Relaxed structures from a DFT study of one H2 molecule in amorphous CaMgSi2O6

They can include metastable forms, forms that only their symmetry keeps from distorting, and reference structures, such as a clean host or a free molecule. Many lattices were held, and may come from another functional. Learned potentials proposed many of the starting structures, and made any amorphous part.

A cell of the film with one added H2 (11 Ca, 2 H, 11 Mg, 66 O and 22 Si atoms), relaxed in r2SCAN+rVV10:
112
Lattice="11.9665 0.1064 -0.1152 0.1009 10.9132 -0.0262 -0.1137 -0.0254 11.558" pbc="T T T"
Ca 3.437 1.019 0.134
Ca 7.069 3.705 0.112
O 10.804 7.524 0.069
O 8.937 1.509 0.328
O 2.113 6.471 0.728
Si 10.321 8.935 0.682
O 5.441 2.093 1.096
O 8.793 5.07 1.107
Si 5.095 8.864 1.182
Si 1.121 9.754 1.197
O 3.129 3.251 1.261
O 11.52 9.652 1.512
O 4.392 10.296 1.463
O 1.585 0.303 1.588
O 5.57 4.67 1.682
O 4.281 7.597 1.715
O 9.11 8.703 1.742
Si 4.669 3.348 1.808
Mg 5.952 0.451 1.919
O 6.524 9.139 1.947
Si 9.041 1.464 1.982
Si 2.706 7.202 2.034
O 1.967 8.703 2.161
O 7.941 0.227 2.336
O 8.299 2.875 2.391
Ca 1.283 2.305 2.528
Si 8.974 4.412 2.553
Si 7.983 9.477 2.571
O 10.423 1.228 2.681
O 10.558 4.251 2.956
O 2.513 6.436 3.396
O 4.755 3.209 3.477
H 10.61 7.248 3.594
Mg 6.109 4.904 3.651
Ca 3.073 10.166 3.656
O 5.397 0.648 3.81
O 8.202 5.077 3.818
H 10.719 7.755 4.134
O 7.893 9.225 4.131
O 2.901 1.547 4.196
Si 4.475 1.859 4.356
O 5.909 6.649 4.365
O 0.357 2.742 4.462
Si 11.039 3.795 4.46
O 4.688 8.961 4.634
Ca 10.694 0.84 4.923
Mg 6.27 10.108 4.855
Ca 8.022 7.113 5.114
Mg 2.051 7.178 5.058
O 9.884 3.019 5.289
O 11.46 5.163 5.258
Si 5.021 7.542 5.332
O 1.987 9.053 5.322
O 6.367 4.159 5.492
O 0.85 0.51 5.763
Mg 1.787 2.18 5.847
Mg 8.299 3.971 5.81
O 4.787 2.125 5.925
O 11.451 9.522 5.861
O 3.766 6.761 6.038
O 1.907 4.18 6.295
Si 1.031 9.921 6.282
Si 0.615 5.115 6.547
O 9.341 8.102 6.474
Si 5.932 3.084 6.597
O 6.105 7.977 6.562
O 9.396 10.876 6.565
O 1.068 6.645 6.705
O 6.347 10.568 6.722
Mg 3.546 5.004 6.885
Si 10.124 9.456 6.854
O 7.315 2.428 7.098
O 8.688 5.146 7.368
Si 5.758 9.283 7.517
Mg 7.762 0.574 7.582
O 5.01 3.862 7.724
O 2.361 1.833 7.752
O 11.75 4.777 7.796
O 4.185 9.326 7.838
O 1.492 9.81 7.859
Ca 10.396 6.939 8.036
Ca 2.605 7.713 8.087
O 10.674 9.182 8.352
Mg 3.099 0.036 8.539
O 11.731 1.896 8.648
O 6.416 5.853 8.701
Ca 9.734 2.939 8.758
Si 7.993 5.43 8.838
O 3.728 5.747 8.771
O 6.595 9.33 8.934
Si 1.343 2.053 8.992
Si 5.127 4.937 9.012
O 8.661 0.878 9.338
Ca 11.94 10.58 9.444
Si 0.297 4.749 9.489
O 8.845 6.584 9.574
O 1.49 3.607 9.678
O 0.939 6.222 9.681
O 8.095 4.102 9.776
O 4.591 0.095 9.985
O 1.858 0.921 10.041
O 10.969 4.589 10.264
Si 5.864 9.953 10.252
O 5.078 4.2 10.42
Si 8.511 0.274 10.803
Ca 3.011 4.89 11.045
O 9.705 9.998 11.102
O 7.08 10.682 11.126
Mg 9.658 5.803 11.17
Mg 0.621 7.296 11.245
O 5.325 8.694 11.157
O 1.083 9.216 11.214

A cell of the film with one added H2 (11 Ca, 2 H, 11 Mg, 66 O and 22 Si atoms), relaxed in r2SCAN+rVV10:
112
Lattice="11.9665 0.1064 -0.1152 0.1009 10.9132 -0.0262 -0.1137 -0.0254 11.558" pbc="T T T"
Ca 3.438 1.03 0.134
Ca 7.068 3.708 0.097
O 10.798 7.51 0.07
O 8.945 1.497 0.342
H 6.717 6.421 0.401
O 2.107 6.46 0.738
Si 10.314 8.915 0.695
O 5.447 2.096 1.095
O 8.818 5.013 1.101
Si 5.087 8.883 1.168
Si 1.121 9.754 1.186
O 3.133 3.252 1.261
O 11.521 9.647 1.499
O 4.398 10.314 1.486
O 1.581 0.306 1.575
O 5.576 4.67 1.685
O 4.281 7.606 1.692
Si 4.674 3.349 1.809
O 9.135 8.667 1.789
Mg 5.971 0.458 1.918
O 6.537 9.123 1.901
Si 9.051 1.441 1.997
Si 2.711 7.206 2.031
O 1.97 8.707 2.152
O 7.957 0.197 2.346
O 8.304 2.844 2.423
Ca 1.281 2.304 2.529
Si 8.982 4.384 2.559
Si 7.979 9.444 2.576
O 10.437 1.214 2.692
O 10.564 4.231 2.964
O 2.533 6.453 3.401
O 4.759 3.212 3.478
Mg 6.111 4.898 3.653
Ca 3.07 10.169 3.652
O 5.417 0.656 3.812
O 8.204 5.067 3.814
O 7.858 9.184 4.132
O 2.911 1.546 4.189
Si 4.483 1.859 4.354
O 5.891 6.638 4.376
O 0.372 2.753 4.469
Si 11.053 3.803 4.47
O 4.685 8.964 4.632
Ca 10.709 0.848 4.933
Mg 6.268 10.107 4.856
Mg 2.048 7.183 5.063
O 11.471 5.187 5.245
Ca 7.99 7.081 5.168
O 9.907 3.029 5.315
Si 5.01 7.546 5.335
O 1.992 9.057 5.321
O 6.372 4.151 5.49
O 0.871 0.518 5.758
Mg 1.801 2.19 5.846
Mg 8.301 3.962 5.802
O 4.785 2.126 5.926
O 11.458 9.544 5.856
O 3.757 6.772 6.051
O 1.909 4.193 6.298
Si 1.04 9.93 6.279
O 9.362 8.098 6.449
Si 0.615 5.128 6.547
Si 5.934 3.082 6.598
O 6.096 7.98 6.569
O 9.385 10.873 6.552
O 1.066 6.657 6.716
O 6.342 10.572 6.719
Si 10.127 9.459 6.838
Mg 3.546 5.011 6.889
O 7.317 2.425 7.1
O 8.663 5.175 7.337
Si 5.754 9.292 7.52
Mg 7.761 0.567 7.588
O 5.014 3.869 7.72
O 2.361 1.843 7.753
O 11.743 4.78 7.79
O 4.184 9.334 7.849
O 1.495 9.818 7.857
Ca 10.403 6.949 8.031
Ca 2.606 7.72 8.096
O 10.667 9.19 8.341
Mg 3.097 0.052 8.531
O 11.73 1.891 8.64
O 6.41 5.861 8.707
Ca 9.733 2.925 8.755
Si 7.988 5.432 8.821
O 3.726 5.748 8.776
O 6.593 9.356 8.937
Si 1.339 2.055 8.991
Si 5.125 4.936 9.015
O 8.665 0.868 9.348
Ca 11.943 10.577 9.437
Si 0.287 4.745 9.485
O 8.849 6.577 9.564
O 1.482 3.608 9.676
O 8.088 4.096 9.747
O 0.925 6.218 9.686
O 4.595 0.159 9.956
O 1.853 0.923 10.042
Si 5.846 10 10.238
O 10.958 4.574 10.254
O 5.069 4.188 10.416
Si 8.504 0.268 10.815
Ca 3.004 4.886 11.04
O 5.258 8.756 11.129
O 9.667 9.969 11.122
O 7.06 10.708 11.132
Mg 9.654 5.789 11.168
O 1.085 9.209 11.205
H 6.784 6.709 11.303
Mg 0.617 7.289 11.254

A cell of the film with one added H2 (11 Ca, 2 H, 11 Mg, 66 O and 22 Si atoms), relaxed in r2SCAN+rVV10:
112
Lattice="11.9665 0.1064 -0.1152 0.1009 10.9132 -0.0262 -0.1137 -0.0254 11.558" pbc="T T T"
O 10.82 7.556 0.005
Ca 3.467 1.076 0.112
Ca 7.085 3.741 0.09
O 8.972 1.54 0.313
Si 10.317 8.965 0.598
O 2.115 6.489 0.732
O 5.468 2.14 1.077
O 8.809 5.096 1.085
Si 5.116 8.912 1.143
Si 1.164 9.798 1.121
O 3.149 3.29 1.242
O 11.539 9.731 1.348
O 4.422 10.344 1.435
O 1.614 0.346 1.533
O 5.586 4.715 1.662
O 4.287 7.652 1.67
O 9.148 8.724 1.706
Si 4.688 3.39 1.79
Mg 5.998 0.492 1.881
O 6.556 9.175 1.893
Si 9.082 1.496 1.967
Si 2.718 7.25 2.016
O 1.96 8.747 2.125
O 7.993 0.246 2.326
O 8.327 2.901 2.38
Ca 1.28 2.337 2.494
Si 8.994 4.445 2.535
Si 8.013 9.49 2.54
O 10.474 1.288 2.658
O 10.578 4.292 2.935
H 10.82 9.685 3.333
O 2.548 6.518 3.398
O 4.77 3.249 3.457
Mg 6.127 4.948 3.63
Ca 3.097 10.202 3.613
O 5.428 0.69 3.774
O 8.22 5.113 3.8
H 10.714 9.372 4.005
O 7.892 9.219 4.095
O 2.922 1.572 4.17
Si 4.496 1.891 4.327
O 0.391 2.801 4.436
Si 11.071 3.851 4.439
O 5.924 6.688 4.354
O 4.706 9.003 4.612
Mg 6.292 10.143 4.817
Ca 10.711 0.879 4.922
Mg 2.083 7.259 5.06
O 11.49 5.232 5.22
Ca 8.022 7.138 5.15
O 9.923 3.074 5.281
Si 5.04 7.588 5.317
O 2.014 9.137 5.312
O 6.381 4.205 5.471
O 0.856 0.575 5.778
Mg 1.813 2.234 5.824
Mg 8.316 4.005 5.785
O 4.807 2.16 5.895
O 3.789 6.818 6.036
O 11.511 9.558 5.972
O 1.928 4.233 6.27
Si 1.077 9.991 6.303
Si 0.64 5.177 6.517
O 6.132 8.024 6.544
O 9.384 8.146 6.463
Si 5.946 3.124 6.569
O 9.418 10.912 6.567
O 1.103 6.701 6.695
O 6.367 10.614 6.682
Mg 3.563 5.055 6.865
Si 10.147 9.499 6.894
O 7.334 2.472 7.064
O 8.697 5.195 7.341
Si 5.786 9.336 7.493
Mg 7.772 0.619 7.561
O 2.387 1.886 7.733
O 5.023 3.896 7.699
O 11.773 4.831 7.763
O 4.218 9.369 7.829
O 1.554 9.874 7.873
Ca 10.415 6.98 8.044
Ca 2.634 7.756 8.106
O 10.655 9.223 8.405
Mg 3.13 0.089 8.524
O 11.754 1.939 8.629
Ca 9.754 2.98 8.725
O 6.425 5.885 8.68
Si 8.002 5.467 8.815
O 3.744 5.78 8.757
O 6.63 9.411 8.908
Si 1.365 2.101 8.97
Si 5.14 4.964 8.993
O 8.647 0.949 9.318
Si 0.32 4.795 9.457
Ca 0.019 10.518 9.544
O 8.844 6.624 9.557
O 1.509 3.656 9.653
O 0.97 6.264 9.657
O 8.114 4.138 9.75
O 4.608 0.161 9.953
O 1.881 0.978 10.028
O 10.985 4.639 10.223
Si 5.877 10.018 10.222
O 5.092 4.226 10.399
Si 8.506 0.327 10.775
Ca 3.028 4.928 11.029
O 9.658 10.014 11.037
Mg 9.667 5.829 11.143
O 5.334 8.749 11.114
O 7.07 10.759 11.118
Mg 0.648 7.329 11.224
O 1.177 9.233 11.15

A cell of the film with one added H2 (11 Ca, 2 H, 11 Mg, 66 O and 22 Si atoms), relaxed in r2SCAN+rVV10:
112
Lattice="11.9665 0.1064 -0.1152 0.1009 10.9132 -0.0262 -0.1137 -0.0254 11.558" pbc="T T T"
O 10.806 7.506 0.109
Ca 3.441 0.99 0.167
H 11.761 2.858 0.222
Ca 7.078 3.66 0.15
O 8.911 1.483 0.384
H 11.646 2.184 0.539
Si 10.33 8.913 0.736
O 2.094 6.419 0.785
O 5.446 2.058 1.132
O 8.794 5.028 1.146
Si 5.107 8.815 1.197
Si 1.142 9.727 1.23
O 3.143 3.226 1.297
O 11.541 9.634 1.543
O 4.41 10.249 1.484
O 1.612 0.272 1.636
O 5.587 4.635 1.722
O 4.284 7.548 1.717
Si 4.682 3.316 1.846
O 9.147 8.672 1.827
Mg 5.951 0.411 1.945
Si 9.016 1.425 2.039
O 6.542 9.068 1.957
Si 2.713 7.166 2.072
O 1.983 8.67 2.19
O 7.921 0.182 2.382
O 8.286 2.842 2.451
Ca 1.313 2.296 2.564
Si 8.971 4.38 2.596
Si 7.98 9.429 2.615
O 10.393 1.173 2.739
O 10.552 4.213 2.994
O 2.539 6.423 3.449
O 4.761 3.176 3.516
Mg 6.114 4.867 3.693
Ca 3.089 10.147 3.672
O 5.382 0.609 3.835
O 8.204 5.055 3.861
O 2.902 1.521 4.246
O 7.869 9.177 4.174
Si 4.477 1.826 4.396
O 5.896 6.606 4.414
O 0.367 2.729 4.491
Si 11.049 3.779 4.497
O 4.686 8.927 4.662
Mg 6.261 10.079 4.889
Ca 10.691 0.818 4.972
Mg 2.062 7.186 5.1
Ca 7.997 7.077 5.179
O 9.905 3.008 5.349
O 11.469 5.162 5.274
O 1.993 9.065 5.346
Si 5.015 7.514 5.372
O 6.38 4.122 5.535
O 0.833 0.51 5.833
Mg 1.784 2.168 5.887
Mg 8.308 3.948 5.851
O 11.46 9.502 5.895
O 4.805 2.084 5.961
O 3.762 6.747 6.093
O 1.909 4.17 6.326
Si 1.034 9.912 6.321
O 9.365 8.056 6.496
Si 5.942 3.047 6.639
Si 0.62 5.114 6.569
O 6.106 7.956 6.598
O 9.384 10.831 6.595
O 1.075 6.641 6.736
O 6.338 10.549 6.75
Mg 3.549 4.982 6.924
Si 10.131 9.419 6.88
O 7.325 2.395 7.148
O 8.694 5.113 7.419
Si 5.755 9.264 7.55
Mg 7.761 0.531 7.63
O 2.364 1.823 7.793
O 5.011 3.826 7.758
O 11.759 4.773 7.821
O 4.186 9.299 7.881
O 1.498 9.787 7.897
Ca 10.39 6.915 8.092
Ca 2.603 7.685 8.145
O 10.671 9.157 8.385
Mg 3.096 0.016 8.572
O 11.73 1.881 8.688
O 6.415 5.812 8.741
Ca 9.726 2.916 8.762
O 3.731 5.709 8.815
Si 7.992 5.397 8.887
Si 1.342 2.037 9.031
O 6.606 9.326 8.959
Si 5.127 4.894 9.052
O 8.666 0.851 9.386
Si 0.308 4.746 9.512
Ca 11.943 10.557 9.475
O 8.829 6.562 9.623
O 1.486 3.593 9.716
O 0.959 6.216 9.71
O 8.105 4.068 9.82
O 4.589 0.072 10.016
O 1.857 0.902 10.078
O 10.975 4.604 10.286
Si 5.863 9.93 10.279
O 5.081 4.155 10.459
Si 8.504 0.25 10.851
Ca 3.019 4.861 11.087
Mg 9.654 5.787 11.217
O 5.327 8.658 11.168
O 1.101 9.19 11.246
O 9.693 9.974 11.164
O 7.07 10.658 11.165
Mg 0.625 7.269 11.289

A cell of the film (11 Ca, 11 Mg, 66 O and 22 Si atoms), relaxed in r2SCAN+rVV10:
110
Lattice="11.9665 0.1064 -0.1152 0.1009 10.9132 -0.0262 -0.1137 -0.0254 11.558" pbc="T T T"
Ca 3.442 1.018 0.131
Ca 7.065 3.699 0.111
O 10.804 7.518 0.076
O 8.936 1.504 0.334
O 2.109 6.455 0.743
Si 10.325 8.926 0.698
O 5.443 2.091 1.097
O 8.785 5.059 1.103
Si 5.108 8.857 1.172
Si 1.132 9.753 1.185
O 3.13 3.246 1.259
O 11.533 9.653 1.504
O 4.409 10.29 1.458
O 1.596 0.303 1.576
O 5.569 4.667 1.681
O 4.289 7.591 1.7
Si 4.669 3.345 1.808
O 9.144 8.688 1.793
Mg 5.964 0.448 1.913
O 6.544 9.12 1.926
Si 9.044 1.458 1.988
Si 2.716 7.201 2.036
O 1.98 8.704 2.147
O 7.951 0.213 2.346
O 8.299 2.867 2.4
Ca 1.278 2.302 2.522
Si 8.969 4.41 2.553
Si 7.988 9.462 2.583
O 10.43 1.229 2.682
O 10.553 4.252 2.953
O 2.529 6.456 3.41
O 4.752 3.208 3.477
Ca 3.086 10.169 3.636
Mg 6.105 4.899 3.651
O 5.394 0.646 3.803
O 8.196 5.08 3.816
O 7.872 9.207 4.14
O 2.899 1.544 4.196
Si 4.473 1.856 4.354
O 5.888 6.637 4.375
O 0.365 2.763 4.454
Si 11.044 3.811 4.456
O 4.686 8.962 4.63
Ca 10.69 0.849 4.927
Mg 6.264 10.11 4.857
Ca 7.99 7.097 5.145
Mg 2.047 7.205 5.064
O 11.462 5.189 5.243
O 9.897 3.033 5.296
Si 5.009 7.545 5.336
O 1.988 9.084 5.307
O 6.373 4.15 5.49
O 0.836 0.535 5.781
Mg 1.786 2.194 5.846
Mg 8.301 3.967 5.814
O 4.788 2.12 5.922
O 11.456 9.534 5.85
O 3.754 6.777 6.052
O 1.903 4.195 6.294
Si 1.031 9.938 6.278
O 9.361 8.086 6.449
Si 0.612 5.134 6.54
O 9.38 10.862 6.548
Si 5.932 3.079 6.597
O 6.1 7.98 6.563
O 1.065 6.663 6.708
O 6.337 10.573 6.721
Si 10.126 9.449 6.834
Mg 3.542 5.012 6.886
O 7.314 2.423 7.104
O 8.68 5.151 7.368
Si 5.753 9.287 7.518
Mg 7.762 0.564 7.586
O 5.009 3.865 7.718
O 2.361 1.842 7.752
O 11.748 4.789 7.789
O 4.182 9.325 7.845
O 1.493 9.815 7.854
Ca 10.391 6.942 8.038
Ca 2.599 7.715 8.104
O 10.665 9.185 8.338
Mg 3.096 0.041 8.534
O 11.729 1.897 8.649
O 6.411 5.852 8.706
Ca 9.732 2.937 8.762
Si 7.988 5.429 8.841
O 3.725 5.744 8.775
O 6.599 9.342 8.93
Si 1.341 2.056 8.991
Si 5.124 4.932 9.013
O 8.667 0.868 9.343
Ca 11.94 10.576 9.434
Si 0.295 4.753 9.483
O 8.839 6.584 9.578
O 1.484 3.61 9.675
O 0.941 6.224 9.684
O 8.092 4.099 9.775
O 4.589 0.099 9.979
O 1.857 0.923 10.04
Si 5.861 9.959 10.247
O 10.964 4.593 10.254
O 5.074 4.19 10.417
Si 8.508 0.268 10.81
Ca 3.009 4.886 11.044
O 5.325 8.693 11.144
O 9.685 9.981 11.122
O 7.07 10.691 11.129
Mg 9.655 5.801 11.173
O 1.09 9.209 11.203
Mg 0.622 7.288 11.256
